Q: What does DFT-r2SCAN give for Mg at the Σ3 (112)[1-10] symmetric tilt grain boundary in fcc Ir (one solute atom per 0.72 nm²) (remark: this method missed its lab check)?
A: The min E_seg vs. substitutional solute in bulk Ir (E_seg < 0: segregation favored) is -0.09 eV.